{"formula": "LiHg2Bi", "sg": "Fm-3m", "case": "neutral Li vacancy, 32-atom cell", "xc": "PBEsol", "mean outward NN displacement Δr around the defect [Å]": -0.025, "maximum displacement of a host atom from its unrelaxed position [Å]": 0.025}
{"formula": "Ni1 Ru1 Si4", "sg": "P4/mmm, #123", "xc": "PET-OMat-S (machine-learned potential)", "remark": "without LO-TO splitting", "maximum zone-center phonon frequency (no LO-TO splitting) [cm^-1]": 372}
{"formula": "Al1 Cu1 I4", "sg": "C2/m, #12", "case": "isolated sheet, N = 3 layers", "xc": "PBE+D3(BJ)", "E_vac − E_CBM [eV]": 4.3}
{"formula": "Zr3NbC4", "sg": "R-3m", "case": "(11-20) surface, 6.6 Å film", "xc": "PBE", "electronic density of states near the Fermi level (within about 0.2 eV) [states/eV per atom]": 0.389}
{"formula": "Mo1 Se4 W1", "case": "isolated sheet", "xc": "rVV10", "ionization potential [eV]": 5.3}
{"formula": "Cd2 Hg1 Mg2 Se3 Te2", "sg": "P1, #1", "xc": "WC", "remark": "doubtful: it includes the strain energy of another functional's geometry", "energy of mixing ΔE_mix (reference states: Mg2Cd2HgTe5 and Mg2Cd2HgSe5, both in space group C2) [meV per atom]": 17.99}
{"formula": "C1 Si2", "sg": "Imma, #74", "case": "(110)-oriented surface, 5.1 Å thin film", "xc": "PBEsol", "ionization potential [eV]": 4.3}
{"formula": "TlI (thallium iodide)", "sg": "I4/mmm, #139", "case": "neutral Tl self-interstitial (Tl_i), biaxially strained by +1% in the (001) plane, cell of 32 atoms", "xc": "HSE06", "remark": "doubtful", "total magnetic moment per cell [μB]": 1}
{"formula": "Na3PS4 (sodium thiophosphate)", "case": "(001)-oriented slab, thickness ≈ 14 Å, indices referred to the ordered cell, Se substituted for the outermost S", "xc": "WC", "theoretical bandgap [eV]": 2.1}
{"formula": "Au1 Cu2 Sn3", "sg": "C2/m, #12", "xc": "PBEsol", "electronic density of states near the Fermi level (within about 0.4 eV) [states/eV per atom]": 0.344}
{"formula": "Ga1 Li2 Rh1", "sg": "F-43m, #216", "case": "(110)-oriented surface, 4.2 Å thin film", "xc": "r2SCAN", "remark": "doubtful: it includes the strain energy of another functional's geometry", "E_surf [J/m2]": 0.9}
{"formula": "Al1 Ga1 N1 P1", "sg": "P3m1, #156", "case": "(11-20)-oriented surface, 6.9 Å thin film", "xc": "RPBE", "ionization potential [eV]": 5.2}